Computed values

At the r2SCAN+U level, Tutton's salt Cs₂Fe(SO₄)₂·6H₂O shows an elastic constant (C46) of -0.2 GPa.

According to r²SCAN, hexagonal Al₃Sb₃Y₁₀ [No. 189] has a states at the Fermi level per eV per atom of its element (Y 4d) of 0.71, a states at the Fermi level per eV per atom of its element (Al 3p) of 0.28, a states at the Fermi level per eV per atom of its element (Sb 5s) of 0.007 and a states at the Fermi level per eV per atom of its element (Sb 5p) of 0.056.

At the r2SCAN+U level, monoclinic Fr₂CrCl₅·4H₂O [No. 15] shows a field gradient Vzz (Fr) of -3.83 ×10²¹ V/m², a field gradient's asymmetry (Fr) of 0.45, a field gradient Vzz (Cr) of 0.98 ×10²¹ V/m², a field gradient's asymmetry (Cr) of 0.80, a quadrupole coupling size (Cr) of 3.55 MHz and a highest NQR line (Cr) of 1.96 MHz.

At the r²SCAN level, hexagonal GeLaPd [No. 187] shows a volume of 22.7 Å³ per atom.